First-principles data

* hydroxylated monoclinic HfO<sub>2</sub>(-111) with terminal and bridging OH densities of 2.3 and 2.3 nm⁻² respectively, band of the O-H stretch of weakly hydrogen-bonded OH bonded to Hf (one mode per cell) at the reacting site after the step Mo(CO)6 → Mo(CO)5* + CO, 1.3 nm² supercell: r2SCAN+rVV10 (remark: such values missed their lab check in r2SCAN+rVV10; the product may have lower forms; rough for a hydrogen-bonded group) anharmonic wavenumber ν̃_anh (Morse approximation) 3611 cm⁻¹